{"formula": "rhombohedral Pb₅SSe₂Te₂", "sg": "R3m, rhombohedral", "xc": "PBEsol", "density [g/cm³]": 8.279, "mean distance to the nearest neighbour [Å]": 3.074, "lattice constant a [Å]": 4.381, "lattice constant c [Å]": 53.62, "mean distance from the Pb site to its first shell of neighbours [Å]": 3.103}